Task: estimate the r2SCAN result for YbOs2 (No. 194) (remark: metallic, and in good metals electrons carry most of the heat).
Answer: bulk modulus divided by modulus of rigidity 4.10, longitudinal speed of sound 4.04 km/s, transverse sound velocity 1.73 km/s, average sound velocity 1.96 km/s, ΘD 225 K and lower limit of lattice thermal conductivity 0.62 W m⁻¹ K⁻¹

Task: estimate the r2SCAN + spin-orbit coupling result for AlGeSe3 (No. 162).
Answer: spin-splitting energy ΔE (VB) 0.00 meV, coefficient α of the SOC-induced valence-band spin splitting 0.00 eV Å, conduction-band spin splitting Δc 0.00 meV and k-linear conduction-band spin-splitting coefficient 0.00 eV Å

Task: estimate the r2SCAN+rVV10 result for C15H12S8 (No. 14).
Answer: m*h,∥c 1.2 m_0 and hole effective mass along b 2.5 m_0

Q: What does r2SCAN give for BaCu2(AsO4)2 (No. 2)?
A: The electron m* at 7° relative to [011] is 29 m_0 and the electron m* at 13° relative to [11−1] is 41 m_0.

Task: estimate the r2SCAN result for AuGaAl (No. 131).
Answer: Al 3p PDOS per atom integrated over occupied states 2.1 and centre of gravity of the occupied Al 3p states with respect to the Fermi energy -3.99 eV

Q: What does r2SCAN+U give for Ba2MnUO6 (No. 225)?
A: The local magnetic moment on Mn is 4.16 Bohr magnetons and the local magnetic moment on U is 0.22 Bohr magnetons.

Task: estimate the r2SCAN+rVV10 result for HfInBi2 (No. 166).
Answer: hyperbolic bandwidth 0.70 eV and average imaginary part of the interband relative permittivity (800–2500 nm) 27

Q: What does r2SCAN+rVV10 give for Al5Sb3Se3 (Pmm2)?
A: The CBM effective mass is 0.29 m_0.